formula	symmetry	case	functional	remark	result	lab value
Mn2Fe3Ni2	I4mm	-	DFT-r2SCAN	doubtful: it includes the strain energy of another functional's geometry	formation energy 0.20 eV per atom	-
EuMgAl3 intermetallic	I-4m2	-	HISS	-	volume 22.9 Å³ per atom	-
LiNbPt2 intermetallic	P4/mmm	-	DFT-r2SCAN	-	volume 14.6 Å³ per atom	-
In2O3	Cmc21	-	DFT-r2SCAN	-	density 4.764 g/cm³; mean distance to the nearest neighbour 2.011 Å; lattice constant a 11.16 Å; lattice constant b 6.232 Å; lattice constant c 5.565 Å; mean distance from the In site to its 4 nearest neighbours 2.052 Å	In2O3 (cubic, Tl2O3 type, Ia-3): density 7.143 g/cm³
MnAu2In intermetallic	Pmmm	-	HISS	-	density of states within about 0.4 eV of the Fermi level 0.266 states/eV per atom; largest spin moment on one atom 4.557 μB	-
lead zirconium oxide PbZrO3	P21/m	+1.2% strain applied along the [010] axis	DFT-r2SCAN	doubtful	electron effective mass 0.67 electron masses	-
MnFePt2Ni4	Pmm2	+1.6% biaxial strain in the (001) plane	DFT-PBEsol	-	magnetic moment 1.21 μB per atom	-
MnRhGa intermetallic	Pnma	-	SevenNet-l3i5 (machine-learned potential)	not the ground state	lowest optical phonon at the zone centre (negative if imaginary) 56.40 cm⁻¹	-